Calculated properties

transition-state theory on ωB97M-V//r²SCAN+rVV10 with a CCSD(T) cluster correction predicts that the reaction Ga(CH3)2* + H* → GaCH3* + CH4(g) (elimination from an adsorbed fragment; the group's CH3 leaves with the other site's H) at the two atoms of one dimer (Ge-Ga(CH3)2 and Ge-H) on otherwise H-covered Ge(001)-2×1 (2.56 nm² cell) (remark: not checked against measurements) has a log10 of the rate constant of crossing the barrier in s⁻¹ (300 °C) of -4.7, a log10 of the rate constant of crossing the barrier in s⁻¹ (400 °C) of -2.1 and a log10 of the rate constant of crossing the barrier in s⁻¹ (500 °C) of -0.2.
transition-state theory on rev-vdW-DF2//r²SCAN+rVV10 gives the etch step (*O)3Si(OSi(CH3)3) + HF(g) + HF(g) → (*O)3SiF + HF(g) + Si(CH3)3(OH)(g) (HF replacing OSi(CH3)3, with a second HF as the proton's relay) on amorphous SiO2 with 2.1 OSiMe3 and 2.1 OH per nm² (at the Si that starts bonded to O at 1.59, O at 1.61, O at 1.65 and O at 1.65 Å, whose 1.59 Å bond breaks, 1.45 nm² cell) (remark: r2SCAN+rVV10 missed its lab check on barriers; one patch of a glass that a learned potential made; one site of one small amorphous model; the products lie above the transition state) a log10 of the rate constant of crossing the barrier in s⁻¹ (from the adsorbed state, 25 °C) of -0.7, a log10 of the rate constant of crossing the barrier in s⁻¹ (from the adsorbed state, 250 °C) of 4.6 and a log10 of the rate constant of crossing the barrier in s⁻¹ (from the adsorbed state, 600 °C) of 7.3.
transition-state theory on rev-vdW-DF2//r²SCAN+rVV10 gives the reaction WCl5 → WCl4* + Cl* (dissociative adsorption) on bare α-Al2O3(0001) (1.37 nm² surface cell) (remark: r2SCAN+rVV10 missed its lab check on barriers) a log10 of the rate constant of crossing the barrier in s⁻¹ (from the adsorbed state, 100 °C) of 9.3, a log10 of the rate constant of crossing the barrier in s⁻¹ (from the adsorbed state, 200 °C) of 9.9, a log10 of the rate constant of crossing the barrier in s⁻¹ (from the adsorbed state, 300 °C) of 10.3 and a log10 of the rate constant of crossing the barrier in s⁻¹ (from the adsorbed state, 400 °C) of 10.6.
transition-state theory on r²SCAN+rVV10 gives the reaction Me* + H* → CH4 (ligand's removal by adsorbed hydrogen; following CH4 → Me* + H*) on pristine Al(111) surface (surface cell area 1.10 nm²) (remark: not checked against measurements) a log10 of the rate constant of crossing the barrier in s⁻¹ (100 °C) of 0.0, a log10 of the rate constant of crossing the barrier in s⁻¹ (200 °C) of 2.8, a log10 of the rate constant of crossing the barrier in s⁻¹ (300 °C) of 4.6 and a log10 of the rate constant of crossing the barrier in s⁻¹ (400 °C) of 5.8.
transition-state theory on HSE06-D3(BJ)//r²SCAN+rVV10 predicts that the reaction AlMe3 → AlMe2* + Me* (dissociative adsorption) on bare MgO(100) surface (surface cell area 1.41 nm²) (remark: r2SCAN+rVV10 missed its lab check on barriers) has a log10 of the rate constant of crossing the barrier in s⁻¹ (from the adsorbed state, 100 °C) of -14.8, a log10 of the rate constant of crossing the barrier in s⁻¹ (from the adsorbed state, 200 °C) of -8.8, a log10 of the rate constant of crossing the barrier in s⁻¹ (from the adsorbed state, 300 °C) of -4.9 and a log10 of the rate constant of crossing the barrier in s⁻¹ (from the adsorbed state, 400 °C) of -2.2.
transition-state theory on HSE06-D3(BJ)//r²SCAN+rVV10 predicts that the reaction Ga(C2H5)3(g) + NH2* → NH(Ga(C2H5)2)* + C2H6(g) (exchange with a surface group; the two bonds swap partners) at a surface In atom on otherwise clean InN(10-10) surface (H on an adjacent N, 1.61 nm² surface cell) (remark: not checked against measurements; a higher saddle may lie on the way; other bonds change too; the surface rearranged as it relaxed) has a log10 of the rate constant of crossing the barrier in s⁻¹ (from an intermediate, 400 °C) of -8.0, a log10 of the rate constant of crossing the barrier in s⁻¹ (from an intermediate, 550 °C) of -4.1 and a log10 of the rate constant of crossing the barrier in s⁻¹ (from an intermediate, 700 °C) of -1.4.
transition-state theory on rev-vdW-DF2//r²SCAN+rVV10 gives the reaction N-H* + Si(OMe)4 → N-Si(OMe)3* + MeOH (first ligand exchange) on β-Si<sub>3</sub>N<sub>4</sub>(0001) functionalized with 6.0 NH<sub>2</sub> and 6.0 NH per square nanometer (1.50 nm² surface cell) (remark: r2SCAN+rVV10 missed its lab check on barriers; a higher saddle may lie on the way) a log10 of the rate constant of crossing the barrier in s⁻¹ (from the adsorbed state, 100 °C) of 0.1, a log10 of the rate constant of crossing the barrier in s⁻¹ (from the adsorbed state, 200 °C) of 2.7, a log10 of the rate constant of crossing the barrier in s⁻¹ (from the adsorbed state, 300 °C) of 4.3 and a log10 of the rate constant of crossing the barrier in s⁻¹ (from the adsorbed state, 400 °C) of 5.5.
transition-state theory on rev-vdW-DF2//r²SCAN+rVV10 predicts that the etch step (*O)2Si(OH)2 + H2O(g) + H2O(g) → (*O)Si(OH)3 + *OH + H2O(g) (H2O breaking the Si-O back bond, with a second H2O as the proton's relay; once the site has reacted with 1 H2O) on amorphous Si2N2O with 1.7 NH2, 3.4 OH and 3.4 NH per nm² (at the Si that starts bonded to O at 1.61, O at 1.62, O at 1.64 and O at 1.65 Å, whose 1.65 Å bond breaks, 1.18 nm² cell) (remark: r2SCAN+rVV10 missed its lab check on barriers; a higher saddle may lie on the way; its edge-sharing tetrahedra may be unusually reactive; one patch of a glass that a learned potential made; one site of one small amorphous model; the reference surface relaxed to a lower form; the surface is metastable, as it has a lower form) has a log10 of the rate constant of crossing the barrier in s⁻¹ (from the adsorbed state, 25 °C) of -10.3, a log10 of the rate constant of crossing the barrier in s⁻¹ (from the adsorbed state, 250 °C) of -0.5 and a log10 of the rate constant of crossing the barrier in s⁻¹ (from the adsorbed state, 600 °C) of 4.7.